When O at a subsurface interstitial site of Rh(100) (O: 1.7 at./nm², strongest-binding site 2.15–4.3 Å deep) is calculated with rev-vdW-DF2, the Δz of O from the topmost clean-surface atoms (positive outward) is -2.70 Å, the d_min(O–Rh) is 1.92 Å and the AIM atomic charge q_O is -0.81 e. We ran rev-vdW-DF2 on the transition state for O diffusion into Al-terminated Al3Ta(110) (1.4 O/nm², most stable subsurface site at depth ≤ 2.15 Å ↔ most stable site at depth 2.15–5 Å) and found that its Δz of O from the topmost clean-surface atoms (positive outward) is -1.03 Å, its d_min(O–Al) is 1.85 Å, its d_min(O–Ta) is 2.07 Å and its AIM atomic charge q_O is -1.73 e.